Simulation summary

Formula	Space group	System	Method	Remark	Result
Hf4TiVN4	Cm	-	hybrid DFT (HSE06)	-	formation energy -1.48 eV atom⁻¹
perovskite YGaO3	-	point defect Cd_Ga, 1-in-8 replacement	r2SCAN+rVV10	-	net spin magnetisation per cell 1 μB; maximum atom-resolved spin moment 0.198 μB
TiPt2CuAl2(110)	P2/m	7.5 Å thick	DFT (r2SCAN)	-	near-Fermi-level density of states (DOS, window half-width ≈ 0.2 eV) 0.639 states/eV per atom
Hf5Co4Zn(110)	P4/mmm	6.7 Å thick	PBEsol+DMFT	-	largest paramagnetic-state d-shell local moment at long times 0.371 μB; largest instantaneous d-shell moment m_inst 1.494 μB; quasi-particle mass in units of the bare band mass 1.257
IrCoGe2(110)	P4/mmm	6.2 Å thick	DFT (r2SCAN)	-	total magnetic moment per atom 0.30 Bohr magnetons per atom
MoPd5(10-10)	P-62m	12.4 Å thick	DFT-PBEsol	-	near-Fermi-level density of states (DOS, window half-width ≈ 0.2 eV) 0.996 states/eV per atom
tetragonal GeP(110)	-	12.5 Å thick	r2SCAN+D3(BJ)	doubtful	WF 4.50 eV
TiSn3S4Se4	C2	neutral point defect Cu_i, 24-atom supercell, referenced to the pure elements	SevenNet-0 (machine-learned potential)	-	formation enthalpy -0.41 eV
Y3Rh2AuIn3	P31m	neutral point defect V_Rh, supercell of 27 atoms	HISS	-	near-Fermi-level density of states (DOS, window half-width ≈ 0.4 eV) 0.500 states/eV per atom
EuPtGe3	I4mm	-	PBEsol+SOC	doubtful	near-Fermi-level density of states (DOS, window half-width ≈ 0.2 eV) 0.846 states/eV per atom
Sc3AlO6	Cmc2_1	-	DFT (LDA)	-	calculated widest band gap in the vicinity of the Fermi level 4.099 eV; calculated gap between the highest occupied and lowest unoccupied levels 4.099 eV
RbLi2F3(100)	Immm	3.8 Å thick	hybrid DFT (HSE06)	-	calculated E_g (direct) 7.457 eV
Ca3Zn2Ga	P4/mmm	(110) surface, 5.1 Å film	DFT (LDA)	-	WF 2.03 eV
Cd2OS	I-42d	(110) surface, 7.7 Å film	DFT (r2SCAN)	-	calculated energy gap 1.38 eV
InBi	Pmmn	(010) surface, 14.1 Å film	PET-OMat-S (machine-learned potential)	-	E_surf 0.24 J/m^2
ordered GaP0.25As0.5Sb0.25	Pm	point defect Se_As (site 1 of 2), 1-in-8 replacement	r2SCAN+SOC	doubtful: it includes the strain energy of another functional's geometry	substitutional energy 0.25 eV